crystal  symmetry  case  method  remark  γ_surf [J m⁻²]
(100)-oriented orthorhombic Co2ZrY2 surface  Immm  slab thickness = 5.6 Å  HSE06  doubtful: it includes the strain energy of another functional's geometry  1.40
(010)-oriented monoclinic RuCa2Si2 surface  C2/m  slab thickness = 6.4 Å  r2SCAN  -  1.33